Rb2KMoO3F3 (R3) by r2SCAN → formation energy -2.7 eV per atom